We ran r2SCAN on interstitial H in TiTaC2 (space group R-3m) and found that its change in total magnetic moment of the cell on adding one H atom is 0.00 μ_B. We ran r2SCAN on interstitial H in CoPd₂ (space group P4/nmm) and found that its change in total magnetic moment of the cell on adding one H atom is -0.47 μ_B. We ran r2SCAN on interstitial H in Be₁₆Pd₃Zn₅ (space group P-43m) and found that its change in total magnetic moment of the cell on adding one H atom is 0.00 μ_B. We ran r2SCAN on interstitial H in AlSiY (space group Cmcm) and found that its change in total magnetic moment of the cell on adding one H atom is 0.00 μ_B. We ran r2SCAN on interstitial H in HfW2B4 (space group Immm) and found that its change in total magnetic moment of the cell on adding one H atom is 0.00 μ_B. When interstitial H in CGaTi₂ MAX phase is calculated with r2SCAN, the change in total magnetic moment of the cell on adding one H atom is 0.00 μ_B. When interstitial H in CoRh₂ (space group P-62m) is calculated with r2SCAN, the change in total magnetic moment of the cell on adding one H atom is -0.01 μ_B and the decrease in total magnetic moment on adding one H atom is 0.01 μ_B. When interstitial H in Lu2PtGe6 (space group C2/m) is calculated with r2SCAN, the change in total magnetic moment of the cell on adding one H atom is 0.00 μ_B.